DFT results

r2SCAN meta-GGA gives LaYGa2O6 in C2/c, monoclinic a mean atomic volume of 14.0 Å^3/atom.
r2SCAN+rVV10 predicts that ZnInHfN3 in P21, monoclinic has a mean atomic volume of 14.0 Å^3/atom.
r2SCAN+rVV10 gives Cu2Se3 in Pmn21, orthorhombic a mean atomic volume of 19.3 Å^3/atom.
r2SCAN meta-GGA gives Hf2Mo in Cmcm, orthorhombic a mean atomic volume of 19.7 Å^3/atom.
r2SCAN meta-GGA predicts that Y2Cu5Bi in Pmm2, orthorhombic has a mean atomic volume of 18.8 Å^3/atom.
r2SCAN meta-GGA predicts that GaZr3N5 in P21/m, monoclinic (non-spin-polarized) has a mean atomic volume of 13.0 Å^3/atom.
r2SCAN meta-GGA gives Ta2W2C3 in R-3m, rhombohedral a mean atomic volume of 11.8 Å^3/atom.
r2SCAN meta-GGA predicts that CaZnSn2 in P4/mmm has a mean atomic volume of 26.5 Å^3/atom.
r2SCAN+U gives Mg2Cd5FeSn4O16 in P2 a mean atomic volume of 13.1 Å^3/atom.
DFT (PBEsol) predicts that CoNi6Zn in Fm-3m has a mean atomic volume of 10.6 Å^3/atom.
r2SCAN meta-GGA predicts that Cr3Mn3In2 in P4/mmm, tetragonal has a mean atomic volume of 16.4 Å^3/atom.
r2SCAN meta-GGA gives SrScO2 in Fd-3m, cubic a mean atomic volume of 13.5 Å^3/atom.
r2SCAN+U predicts that CoRuBO5 in P4/nmm, tetragonal has a mean atomic volume of 11.8 Å^3/atom.
r2SCAN meta-GGA gives La5CoGa2 in Pbam, orthorhombic a mean atomic volume of 28.9 Å^3/atom.
r2SCAN+U gives MnFeO3 in C2/c, monoclinic a mean atomic volume of 10.4 Å^3/atom.
r2SCAN meta-GGA gives RbAgSnBi2 in P3m1, trigonal a mean atomic volume of 37.7 Å^3/atom.